formula	symmetry	method	lowest zone-center optical phonon frequency (negative if imaginary) [1/cm]
InGa₂Te₂Se	Cm	PET-MAD-S 1.6+D3(BJ) (machine-learned potential)	37.56
MgAg₂Cu	I4̄m2	PET-OMat-S (machine-learned potential)	101.7
Be₂SnSiP₄	I4̄	PET-OMat-S+D3(BJ) (machine-learned potential)	131.5
Sc₂CuGa₂	C2/m	PET-OMat-S (machine-learned potential)	82.05
LaYBi	P4/nmm	PET-MAD-S 1.6 (machine-learned potential)	52.92
LaCu₃Ge₂	P6₃/mmc	MACE-MPA-0 (machine-learned potential)	24.93
Cs₂Te₃	Immm	PET-MAD-S 1.6 (machine-learned potential)	-37.06
Ti₃Co₂	P4/mmm	MEAM (force field)	77.20
K₄InBr₅	I4/m	PBEsol	15.12
Pd₈Zn₂As	Immm	PET-OMat-S (machine-learned potential)	15.24
KSrRhH₆	F4̄3m	PBEsol	119.8
MnFe₅Ni₄	P4mm	MEAM (force field)	53.30
Zr2ZnSi	Amm2	PBEsol	137.2
CoNi₂Al₄	R3̄m	PBEsol	151.5
MoPd₃	I4/mmm	SevenNet-0 (machine-learned potential)	78.96
CaBi2O4	R-3m	LDA	42.37
Ba₃WO₆ (tribarium tungstate)	C2/m	PET-MAD-S 1.6 (machine-learned potential)	65.37
ordered Sr₁.₅Ca₀.₅Zn	P4mm	PBEsol	38.82
TiAgCuAl	P4mm	EAM (force field)	106.5
MgNbCo₂	P4/mmm	SevenNet-l3i5 (machine-learned potential)	145.7
VCr₂Pt₈	Immm	MACE-MPA-0 (machine-learned potential)	56.36
Ti₄CuGa₅	P4/m	PET-OMAD-S (machine-learned potential)	85.41
Ra₂SrPo₃	P3̄m1	PET-MAD-S 1.6 (machine-learned potential)	44.15
Sc₆GeSe₂S₃	C2/m	PET-OMat-S (machine-learned potential)	109.3